Na2TiWO6 (space group P4mm) by r2SCAN shifted to the HSE06 gap → real part of the refractive index at 589 nm with the electric field perpendicular to c 2.31, refractive index for 589 nm light polarised parallel to the c-axis 2.19
Ba2UN3 (space group Cmme) by r2SCAN shifted to the HSE06 gap → refractive index n along [100] at λ = 589 nm 2.84, real part of the refractive index for E ∥ b at 589 nm 2.62, refractive index for 589 nm light polarised parallel to the c-axis 2.76
PbBiF5 (space group P1) by r2SCAN shifted to the HSE06 gap + SOC → index of refraction at 589 nm along a principal axis tilted 54° from a 1.89, index of refraction at 20° to the b-axis for a wavelength of 589 nm 1.90, refractive index at 5° from [001] at a wavelength of 589 nm 1.93
IrScO₄ (space group #14) by r2SCAN shifted to the HSE06 gap → real part of the refractive index for E ∥ b at 589 nm 2.80, 589 nm index of refraction with vibration direction nearly normal to (001) 3.93, index of refraction at 589 nm along a principal axis tilted 4° from a 3.40
LiH2PO3 (space group Pna21) by r2SCAN shifted to the HSE06 gap → refractive index n along [100] at λ = 589 nm 1.55, real part of the refractive index for E ∥ b at 589 nm 1.56, refractive index for 589 nm light polarised parallel to the c-axis 1.53 [lab value: LiH2PO3 (phase not stated): refractive index = 1.548 (single crystal, at 435 nm, least principal value), refractive index = 1.535 (single crystal, at 644 nm, least principal value)]
Na4O(CO3) (space group P1) by r2SCAN shifted to the HSE06 gap → index of refraction at 589 nm along a principal axis tilted 28° from a 1.47, refractive index at 19° from [001] at a wavelength of 589 nm 1.59, index of refraction at 5° to the b-axis for a wavelength of 589 nm 1.62
MgCeLi₂Se₄ (space group #10) by r2SCAN shifted to the HSE06 gap → index of refraction at 589 nm along a principal axis tilted 34° from a 3.05, real part of the refractive index for E ∥ b at 589 nm 3.11, refractive index at 15° from [001] at a wavelength of 589 nm 3.51
ScAgLi₂F₆ (space group #146) by r2SCAN shifted to the HSE06 gap → real part of the refractive index at 589 nm with the electric field perpendicular to c 1.54, refractive index for 589 nm light polarised parallel to the c-axis 1.53
SnCa₂S₄ (space group #40) by r2SCAN+rVV10 shifted to the HSE06 gap → refractive index n along [100] at λ = 589 nm 2.42, real part of the refractive index for E ∥ b at 589 nm 2.40, refractive index for 589 nm light polarised parallel to the c-axis 2.49
ZnHfN2 (space group I41/amd) by r2SCAN shifted to the HSE06 gap → real part of the refractive index at 589 nm with the electric field perpendicular to c 2.95, refractive index for 589 nm light polarised parallel to the c-axis 2.90
TcHg₂BaF₈ (space group #2) by r2SCAN shifted to the HSE06 gap → index of refraction at 31° to the b-axis for a wavelength of 589 nm 1.60, index of refraction at 589 nm along a principal axis tilted 37° from a 1.62, refractive index at 36° from [001] at a wavelength of 589 nm 1.81
V₂CdO₂F₈ (space group #2) by r2SCAN+rVV10 shifted to the HSE06 gap → index of refraction at 37° to the b-axis for a wavelength of 589 nm 1.68, index of refraction at 589 nm along a principal axis tilted 31° from a 1.71, refractive index at 12° from [001] at a wavelength of 589 nm 1.90
V₅Ba₅O₁₄ (space group #5) by r2SCAN+U shifted to the HSE06 gap → refractive index at 23° from [001] at a wavelength of 589 nm 2.78, real part of the refractive index for E ∥ b at 589 nm 2.85, index of refraction at 589 nm along a principal axis tilted 23° from a 3.85
TiIn₂NaI₆ (space group #1) by r2SCAN+U+rVV10 shifted to the HSE06 gap → index of refraction at 30° to the b-axis for a wavelength of 589 nm 2.50, refractive index at 49° from [001] at a wavelength of 589 nm 2.57, index of refraction at 589 nm along a principal axis tilted 55° from a 2.88
Cs₄HI₂Br (space group #10) by r2SCAN+rVV10 shifted to the HSE06 gap → real part of the refractive index for E ∥ b at 589 nm 1.71, index of refraction at 589 nm along a principal axis tilted 5° from a 1.71, 589 nm index of refraction with vibration direction nearly normal to (001) 1.72
W₂Fe₂Ca₃O₁₂ (space group #160) by r2SCAN+U shifted to the HSE06 gap → real part of the refractive index at 589 nm with the electric field perpendicular to c 2.30, refractive index for 589 nm light polarised parallel to the c-axis 2.26